CsTe2O6 (Fd-3m, no. 227), r2SCAN lattice parameters and atomic positions by PBEsol + Boltzmann transport with a constant mean free path (remark: the same calculation in r2SCAN missed its lab check; the mean Hall coefficient's sign depends on the scattering that is assumed) => weak-field ordinary Hall coefficient at 295 K 42.7 ×10⁻¹⁰ m³/C
amorphous In-Ga-Zn oxide (In:Ga:Zn = 5:1:3), O atom (bonded to 2 In and 1 Ga; 3.47 Å from the defect) at an O vacancy (charge 0; the missing O was bonded to 2 In, 1 Ga and 1 Zn; nearest metals In at 1.6 Å, In at 2.0 Å, Zn at 2.5 Å, Ga at 2.8 Å and Zn at 3.6 Å) by r²SCAN (remark: such values missed their lab check; a learned potential made the glass) => ¹⁷O C_Q 5.19 MHz, quadrupole asymmetry parameter η 0.54
hydroxylated m-HfO2(-111) with terminal and bridging OH coverages of 2.3 and 2.3 nm⁻², N atom (bonded to N and O) of intact adsorbed N2O, adsorbed at an areal density of 0.76/nm² by r²SCAN on r²SCAN+rVV10 geometries => ground-state Bader charge of N -0.08 e
Σ85 (13 1 0)[001] symmetric tilt grain boundary in bcc W by PBEsol (remark: not checked against measurements) => ideal work of separation 7.05 J/m²
gas-phase ion-pair formation e⁻ + Zn(NHtBu)2 → Zn(NHtBu)⁻ + NHtBu⁺ (rearranged) + e⁻ by ωB97M-V//ωB97X-D3(BJ) (remark: not checked against measurements) => thermochemical onset at 0 K 7.04 eV
InGaZnO4 with an amorphous structure, Ga atom (bonded to 4 O; 2.89 Å from the defect) at an O vacancy (charge 0; the missing O was bonded to 2 Ga and 1 Zn; nearest metals In at 2.1 Å, Zn at 2.1 Å, Ga at 2.2 Å, Ga at 2.9 Å and In at 3.2 Å) by LAK on r²SCAN geometries (remark: such values missed their lab check; a learned potential made the glass) => ⁷¹Ga C_Q 17.7 MHz
gas-phase ligand exchange between MoOF4 and AlH3 to form MoH(O)F3 and AlH2F by transition-state theory with Eckart tunneling on CCSD(T)//ωB97X-D3(BJ) (remark: not checked against measurements; in ωB97M-V at 300 °C it's limited by collisions, so only an upper bound; overstated, as the saddle lies below the reactants; the pair may be trapped as a complex; its basis overbinds saddles with such heavy atoms, so the barrier is probably too low) => log10 of the high-pressure-limit rate constant (cm³ molecule⁻¹ s⁻¹) at 100 °C -9.4, log10 of the high-pressure-limit rate constant (cm³ molecule⁻¹ s⁻¹) at 200 °C -9.3, log10 of the high-pressure-limit rate constant (cm³ molecule⁻¹ s⁻¹) at 300 °C -9.3, log10 of the high-pressure-limit rate constant (cm³ molecule⁻¹ s⁻¹) at 400 °C -9.2
OH-terminated wz-CoO(0001), 5.7 bridge-bonded OH per nm², a model for cobalt's native oxide, reaction C2H3O2* + H2 → AcOH + H* at a full inhibitor layer of acetic acid (bound by AcOH + OH* → C2H3O2* + H2O; 5.7 per nm²), 1.40 nm² supercell, gas pressure 10 Pa by transition-state theory on r²SCAN+rVV10 (remark: this method missed its lab check on layers' densities and losses; a higher saddle may lie on the way; the saddle may be that of another motion; the top comes before the co-reactant splits) => Arrhenius E_a of the reaction from the adsorbed state at 250 °C 0.90 eV, lg(A/s⁻¹) for the forward reaction of the adsorbed reactant, T = 250 °C 11.9, log10 of the forward rate constant from the adsorbed state (s⁻¹) at 250 °C 3.3, log k_b (base 10, backward reaction, s⁻¹) at 250 °C 10.9, log10 of the reactive sticking probability at 250 °C -17.8
gas-phase dissociative ionization e⁻ + AsMe2(SMe) → AsMe(SMe) + CH3⁺ + 2 e⁻ by B2GP-PLYP-D3(BJ)//ωB97X-D3(BJ) (remark: not checked against measurements) => thermochemical onset at 0 K 12.27 eV
zincblende AlP (F-43m, no. 216), substitutional Cl impurity at the P site (Cl_P) by HSE06 => upper limit of the stable charge-state range 2 e, lowest stable net charge 0.00 e
Sc-doped wurtzite GaN with Sc on 16.7% of cation sites, film orientation (0001), -2% biaxial strain, Ga40Sc8N48 simulation cell, one quasi-random structure by r²SCAN+rVV10 => effective coordination number of gallium 4.0, average bond distance of Ga to its bonded neighbors 1.934 Å, effective coordination number of scandium 4.0, average bond distance of Sc to its bonded neighbors 2.051 Å, effective coordination number of nitrogen 3.9, average bond distance of N to its bonded neighbors 1.949 Å
decomposition of adsorbed Mo(PF)F2 to adsorbed MoF2 and adsorbed PF on the Mo(110) surface by RPBE//rev-vdW-DF2 => activation energy from the adsorbed reactant 0.42 eV
HfO2 in the tetragonal P42/nmc structure with Co replacing 3.12% of the cations, charge-balanced by vacancies on 1.56% of the O sites, zero external stress, random alloy modelled by one Hf31CoO63 SQS by PBEsol (remark: not checked against measurements; the tetragonal cell is distorted, and is tetragonal only on average) => calculated VBM–CBM gap (counting any defect levels) 1.15 eV
Ge (Fd-3m, no. 227), Shockley partial of 90° character, Burgers vector 1/6⟨112⟩, line along ⟨110⟩, glide plane (111), core structure: glide set, with the single-period reconstruction, dipole array with cores 20 Å apart by r²SCAN (remark: the same calculation in HSE06 missed its lab check) => highest occupied electronic state referenced to the bulk valence band edge (bulk E_g = 0.34 eV) 0.02 eV, LUMO energy above the bulk valence-band edge, with a bulk bandgap of 0.34 eV 0.25 eV
dissociative electron attachment to gas-phase SO2(OH) yielding SO(OH)⁻ + O by CCSD(T)//ωB97X-D3(BJ) (remark: not checked against measurements) => thermochemical onset at 0 K 2.69 eV
wurtzite AlN (P63mc), Ga on Al's site next to a vacancy of N, charge +1, atom: Ga with 3 N at 1.96 to 1.97 Å, part of the defect by PBEsol ΔSCF on r²SCAN geometries (remark: such values missed their lab check, which had only other elements) => ΔE_B(Ga 2p) relative to Ga_Al (q = 0) 0.50 eV
the bcc Mo(110) / 15.5 O atoms per nm² / hcp Ru(0001) junction, listed from the bottom up, matched at 14:15 surface cells, strained by up to 1.4%, each crystal's close-packed rows turned from the last one's by 11° by PBEsol (remark: the same calculation in r2SCAN missed its lab check; an idealized interface; a lower structure may exist) => work of separation at the weakest cut 1.69 J/m²
amorphous 3:2:1 indium-gallium-zinc oxide, O atom (bonded to 1 In, 1 Ga and 1 Zn; 3.90 Å from the defect) at interstitial H (charge -1; as H on metal; nearest metals In at 1.9 Å, In at 1.9 Å, Zn at 2.7 Å, In at 3.2 Å and In at 3.3 Å) by r²SCAN (remark: such values missed their lab check; a learned potential made the glass; usually not the lowest form at this charge) => ¹⁷O C_Q 5.03 MHz, quadrupole asymmetry parameter η 0.20
θ-TaN, substitutional Mg impurity at the Ta site (Mg_Ta) by RPBE (remark: not checked against measurements) => trace of the relaxation volume tensor 0.0 Å3, on-site magnetic moment of the solute 0.1 Bohr magnetons, total magnetization change on defect formation 1.8 Bohr magnetons, strain derivative of the formation energy under tensile biaxial strain in the (001) plane -61 meV/%, formation energy change per unit tensile strain under [100] uniaxial stress -22 meV/%
Y-doped ferroelectric orthorhombic ZrO2 (Pca2_1, 12.5% of cation sites) with charge-compensating vacancies on 3.12% of the O sites and the dopants successively filling adjacent cation planes perpendicular to the a axis, no applied stress or strain, modeled with a Zr28Y4O62 cell by r²SCAN+rVV10 (remark: the polar phase is strongly distorted) => unit-cell edge length a 5.258 Å, b-axis lattice constant 5.114 Å, c-axis length 5.119 Å
gas-phase ion-pair formation e⁻ + InH3(NCMe) → InH3⁻ + MeCN⁺ + e⁻, NCMe: acetonitrile by CCSD(T)//ωB97X-D3(BJ) (remark: not checked against measurements) => thermochemical onset at 0 K 12.12 eV
Ti atom adsorbed on the surface of a freestanding 1T-HfS2 monolayer by HSE06 (remark: such sites, shapes and spins missed their lab check) => Ti height above the top atomic layer in charge state +1 0.99 Å, Q_B(Ti) at q = +1 1.32 e, total spin moment, charge state 0 2 Bohr magnetons, minimum Ti–S distance for defect charge 0 2.35 Å, Ti height above the top atomic layer in charge state 0 0.93 Å, Q_B(Ti) at q = 0 1.29 e
4H-SiC (P63mc, no. 186), F–N complex (F_C–N_C), 4H polytype, charge +1, spin 1/2, on the hexagonal site of C and the quasi-cubic site of C, about C1 symmetry by HSE06 (remark: this charge is never the stable one) => N↑ − N↓ summed over all C atoms 0.25 electrons, N↑ − N↓ summed over all F atoms 0.05 electrons, N↑ − N↓ summed over all N atoms 0.00 electrons, N↑ − N↓ summed over all Si atoms 0.69 electrons
(010) surface of non-polar orthorhombic (Pbcn) ZrO2, with water at a chemical potential of -1.5 eV from a free molecule's energy at 0 K, lowest termination found by r²SCAN+rVV10 (remark: not checked against measurements; the Pbcn crystal isn't quite a minimum) => surface energy 2.83 J/m², water coverage 0 H2O per nm²